Computed values

Calculations on Al at the Σ5 (001) twist grain boundary in fcc Rh (one segregated atom for every 0.72 nm² of boundary) with PBEsol (remark: only its sign in r2SCAN was checked against measurements) yield a change in Griffith work of interfacial separation per solute atom (Rice-Wang, negative if embrittling), solute kept at the site where cleavage finds it of -0.05 eV.
With r2SCAN, we obtain for Ru at the Σ13 (431)[1̄11] STGB in fcc Cu (one segregated atom for every 0.98 nm² of boundary) (remark: only its sign was checked against measurements) a Rice-Wang ΔW_sep per solute, most favorable free-surface site on either side of the fracture (< 0 embrittling) of 0.13 eV and a ΔW_sep (solute at its lowest-energy fracture-surface site) of 0.02 J/m^2.
With RPBE, we obtain for Ti substituting for Ir at the Σ5 (310)[001] symmetric tilt grain boundary in CsCl-type IrAl (one solute atom per 0.85 nm²) (remark: not checked against measurements) a Rice-Wang ΔW_sep per solute, most favorable free-surface site on either side of the fracture (< 0 embrittling) of -0.59 eV.
Calculations on substitutional B on Si sites at the (131) twin boundary of C54-TiSi₂ (one solute per 0.73 nm² of boundary, lattice parameters ordered a < b < c) with r2SCAN (remark: not checked against measurements) yield a Rice-Wang ΔW_sep per solute, most favorable free-surface site on either side of the fracture (< 0 embrittling) of -0.10 eV, a ΔW_sep (solute at its lowest-energy fracture-surface site) of -0.02 J/m^2 and an E(solute at its most stable site on either fracture surface) − E(solute substituted in bulk TiSi₂) of -1.19 eV.
Calculations on Re at the Σ19 (116) symmetric tilt grain boundary about [11̄0] in bcc Mo (one segregated atom for every 0.61 nm² of boundary) with PBEsol (remark: only its sign in r2SCAN was checked against measurements) yield a Rice-Wang ΔW_sep per solute, most favorable free-surface site on either side of the fracture (< 0 embrittling) of 0.32 eV.
With PBEsol, we obtain for P substituting for Si at the (112)[1-10] symmetric tilt grain boundary in C11b MoSi2 (one solute atom per 0.82 nm²) (remark: not checked against measurements) a Rice-Wang ΔW_sep per solute, most favorable free-surface site on either side of the fracture (< 0 embrittling) of -0.45 eV.
Calculations on Cl substituting for Al at the Σ5 (210)[001] symmetric tilt grain boundary in L12 Al3Sc (one solute atom per 1.12 nm²) with PBEsol (remark: not checked against measurements) yield a change in Griffith work of interfacial separation per solute atom (Rice-Wang, negative if embrittling), solute kept at the site where cleavage finds it of -1.64 eV.
Calculations on Al-substituting Cl at the [001] symmetric tilt Σ5 (210) grain boundary in CsCl-type NiAl (one segregated atom for every 0.73 nm² of boundary) with r2SCAN (remark: not checked against measurements; a lower, rearranged form isn't counted; the host has moments that may be an artifact) yield a change in Griffith work of interfacial separation per solute atom (Rice-Wang, negative if embrittling), solute kept at the site where cleavage finds it of -3.18 eV, a change in the Griffith work of interfacial separation due to the solute (solute left at the site where cleavage finds it) of -0.69 J/m^2 and a ΔE_seg,surf vs substitutional site in bulk NiAl, as-cleaved solute position, negative if bound of -5.28 eV.